Computed values

crystal  space group  system  functional  remark  interstitial N–vacancy binding energy without zero-point correction (positive = attractive) [eV]  Eb(N–vacancy) for interstitial N (positive = bound, incl. r²SCAN ZPE) [eV]
W  Im-3m, No. 229  one nitrogen atom captured by a single vacancy, N next to 5 W  RPBE on rescaled r²SCAN geometries  not checked against measurements  2.45  2.46